Computed values

silicon calcium lanthanum oxide glass (Ca/(Si+Ca+La) = 0.2, La/(Si+Ca+La) = 0.19) | DFT (r2SCAN) (remark: a learned potential made the glass) | static dielectric constant ε_0 8.91
Se-Sb glass (36 at.% Sb, balance Se) | DFT (r2SCAN) (remark: a learned potential made the glass) | static dielectric constant ε_0 22.3
amorphous Zn33Ge30In29Hf8 oxide | DFT (r2SCAN) (remark: a learned potential made the glass) | static dielectric constant ε_0 13.0
tantalum scandium oxide glass (Ta0.87Sc0.13O2.37) | DFT (r2SCAN) (remark: a learned potential made the glass) | static dielectric constant ε_0 17.5
amorphous As31Si13Se56 | DFT (r2SCAN) (remark: a learned potential made the glass) | static dielectric constant ε_0 8.26
S-Sb-Se glass (43 at.% Sb and 13 at.% Se, balance S) | DFT (r2SCAN) (remark: a learned potential made the glass) | static dielectric constant ε_0 22.7
silicon calcium lanthanum oxide glass (Ca/(Si+Ca+La) = 0.35, La/(Si+Ca+La) = 0.11) | DFT (r2SCAN) (remark: a learned potential made the glass) | static dielectric constant ε_0 9.41
indium tin silicon oxide glass (Sn/(In+Sn+Si) = 0.26, Si/(In+Sn+Si) = 0.18) | DFT (r2SCAN) (remark: a learned potential made the glass) | static dielectric constant ε_0 13.2
titanium barium zirconium niobium oxide glass (Ba/(Ti+Ba+Zr+Nb) = 0.21, Zr/(Ti+Ba+Zr+Nb) = 0.18, Nb/(Ti+Ba+Zr+Nb) = 0.14) | DFT (r2SCAN) (remark: a learned potential made the glass) | static dielectric constant ε_0 21.5
aluminum gallium tungsten oxide glass (Ga/(Al+Ga+W) = 0.33, W/(Al+Ga+W) = 0.12) | DFT (r2SCAN) (remark: a learned potential made the glass) | static dielectric constant ε_0 10.1
amorphous Ge8Se77S15 | DFT (r2SCAN) (remark: a learned potential made the glass) | static dielectric constant ε_0 7.51
titanium tantalum oxide glass (Ta/(Ti+Ta) = 0.49) | DFT (r2SCAN) (remark: a learned potential made the glass) | static dielectric constant ε_0 24.5
silicon sodium phosphorus germanium oxide glass (Na/(Si+Na+P+Ge) = 0.21, P/(Si+Na+P+Ge) = 0.13, Ge/(Si+Na+P+Ge) = 0.07) | DFT (r2SCAN) (remark: a learned potential made the glass) | static dielectric constant ε_0 4.84
tin indium magnesium oxide glass (In/(Sn+In+Mg) = 0.39, Mg/(Sn+In+Mg) = 0.19) | DFT (r2SCAN) (remark: a learned potential made the glass) | static dielectric constant ε_0 14.0
zirconium strontium oxide glass (Zr0.81Sr0.19O1.81) | DFT (r2SCAN) (remark: a learned potential made the glass) | static dielectric constant ε_0 20.9
HfAlON glass (28.9 at.% Hf, 11.3 at.% Al, 29.9 at.% O and 29.9 at.% N) | DFT (r2SCAN) (remark: a learned potential made the glass) | static dielectric constant ε_0 21.9